* MgO3Pd (No. 148): PBEsol C33 222.1 GPa, C44 82.49 GPa, Poisson's ratio from the Hill-averaged bulk and shear moduli 0.308, polycrystalline longitudinal sound velocity 6.893 km/s, polycrystalline transverse sound velocity 3.634 km/s, elastic Debye temperature θD 552.9 K
* Se4VY (No. 141): PBEsol C33 105.6 GPa, C44 18.11 GPa, Poisson's ratio from the Hill-averaged bulk and shear moduli 0.360, polycrystalline longitudinal sound velocity 3.929 km/s, polycrystalline transverse sound velocity 1.839 km/s, elastic Debye temperature θD 206.1 K